First-principles data

C8H10F3N3O3 [P-1]
functional: HSE
computed band gap: 4.46 eV

CaFeSiO₄·H₂O [Cc, #9]
functional: HSE
computed band gap: 3.35 eV

Ir₅Ru₃ [Cmmm, #65]
functional: r²SCAN
computed band gap: 0.00 eV

Tb₂GeTaN₅ [Cmc2₁, #36]
functional: HSE
remark: 4f levels left out
computed band gap: 1.08 eV

GaInMgF₆ [P312, #149]
functional: HSE
computed band gap: 4.84 eV

Cs2CuCmBr6 [Fm-3m]
functional: r²SCAN+rVV10
computed band gap: 1.80 eV

NaSbTeS [R3m, #160]
functional: HSE
computed band gap: 1.61 eV

AlIn₂YSe₆ [C2/c, #15]
functional: HSE
computed band gap: 2.09 eV

AgYbF₄ [I4/mcm, #140]
functional: HSE
computed band gap: 3.79 eV

MoZrPaO₆ [P3̄1c, #163]
functional: HSE
computed band gap: 2.98 eV

CsTlMgBr6 [P312]
functional: HSE
computed band gap: 2.78 eV

Ta3Nb6Rh [P21/m]
functional: r²SCAN
computed band gap: 0.00 eV